gas-phase dissociation TeH(tBu) → TeH + tBu / B2GP-PLYP-D3(BJ)//ωB97X-D3(BJ) (remark: not checked against measurements) / bond dissociation energy D_0: 1.99 eV
vapor-phase elimination of atomic Cl from GaCl2(OH) to give GaCl(OH) / ωB97M-V//ωB97X-D3(BJ) (remark: not checked against measurements) / bond dissociation energy D_0: 4.18 eV
the gas-phase dissociation MnBr(CO)2 → MnBr(CO) + CO / CCSD(T)//ωB97X-D3(BJ) (remark: not checked against measurements; spin-contaminated) / bond dissociation energy D_0: 0.66 eV
vapor-phase elimination of atomic Br from PtBr3 to give PtBr2 / ωB97M-V//ωB97X-D3(BJ) (remark: not checked against measurements) / bond dissociation energy D_0: 1.45 eV
the gas-phase dissociation GaF3(NHMe2) → GaF3 + HNMe2 / r²SCAN-D4//ωB97X-D3(BJ) (remark: not checked against measurements) / bond dissociation energy D_0: 1.87 eV
the gas-phase dissociation MnCp(NH2) → Mn(NH2) + Cp / PBE0-D3(BJ)//ωB97X-D3(BJ) (remark: not checked against measurements; a ground state's spin is unsure) / bond dissociation energy D_0: 3.31 eV
the gas-phase dissociation MoMe6 → MoMe5 + CH3 / PBE0-D3(BJ)//ωB97X-D3(BJ) (remark: not checked against measurements) / bond dissociation energy D_0: 0.84 eV
the gas-phase dissociation ZnMe2 → ZnMe + CH3 / PBE0-D3(BJ)//ωB97X-D3(BJ) (remark: not checked against measurements) / bond dissociation energy D_0: 3.05 eV
gas-phase dissociation Si(NMe2)(OEt) → Si(OEt) + NMe2 / ωB97M-V//ωB97X-D3(BJ) (remark: not checked against measurements) / bond dissociation energy D_0: 4.00 eV
the gas-phase dissociation AuCl → Au + Cl / CCSD(T)//ωB97X-D3(BJ) (remark: not checked against measurements) / bond dissociation energy D_0: 2.88 eV
the gas-phase dissociation AlCl2(OCH2CF3) → AlCl2 + OCH2CF3 / ωB97M-V//ωB97X-D3(BJ) (remark: not checked against measurements) / bond dissociation energy D_0: 5.09 eV
gas-phase dissociation SnMeI3 → SnMeI2 + I / CCSD(T)//ωB97X-D3(BJ) (remark: not checked against measurements) / bond dissociation energy D_0: 2.52 eV
gas-phase dissociation Se(NEtMe)(OH) → Se(OH) + NEtMe / CCSD(T)//ωB97X-D3(BJ) (remark: not checked against measurements) / bond dissociation energy D_0: 2.31 eV
vapor-phase elimination of atomic H from SiH(OH) to give Si(OH) / ωB97M-V//ωB97X-D3(BJ) (remark: not checked against measurements) / bond dissociation energy D_0: 3.17 eV
vapor-phase elimination of atomic O from SnOCl to give SnCl / ωB97M-V//ωB97X-D3(BJ) (remark: not checked against measurements) / bond dissociation energy D_0: 3.37 eV
loss of SH from Si(SH)2 to give Si(SH) in the gas phase / ωB97M-V//ωB97X-D3(BJ) (remark: not checked against measurements) / bond dissociation energy D_0: 3.61 eV
vapor-phase elimination of atomic H from TeHI to give TeI / CCSD(T)//ωB97X-D3(BJ) (remark: not checked against measurements) / bond dissociation energy D_0: 2.51 eV
gas-phase dissociation Al(vinyl)Cl → AlCl + C2H3 / B2GP-PLYP-D3(BJ)//ωB97X-D3(BJ) (remark: not checked against measurements) / bond dissociation energy D_0: 1.84 eV
loss of NH2 from GeF3(NH2) to give GeF3 in the gas phase / B2GP-PLYP-D3(BJ)//ωB97X-D3(BJ) (remark: not checked against measurements) / bond dissociation energy D_0: 3.87 eV
vapor-phase elimination of atomic Cl from MoO2Cl(OH) to give MoO2(OH) / r²SCAN-D4//ωB97X-D3(BJ) (remark: not checked against measurements) / bond dissociation energy D_0: 4.44 eV
gas-phase dissociation Si(O)HMe → SiHMe + O / PBE0-D3(BJ)//ωB97X-D3(BJ) (remark: not checked against measurements) / bond dissociation energy D_0: 6.35 eV
vapor-phase elimination of atomic F from CH3CF2 to give CH3CF, parent molecule: 1,1-difluoroethyl radical / ωB97M-V//ωB97X-D3(BJ) (remark: not checked against measurements) / bond dissociation energy D_0: 4.57 eV
the gas-phase dissociation Sr(C5Me5)2 → Sr(C5Me5) + C5Me5 / r²SCAN-D4//ωB97X-D3(BJ) (remark: not checked against measurements) / bond dissociation energy D_0: 3.13 eV
gas-phase dissociation TeCl(NHMe) → Te(NHMe) + Cl / CCSD(T)//ωB97X-D3(BJ) (remark: not checked against measurements) / bond dissociation energy D_0: 2.76 eV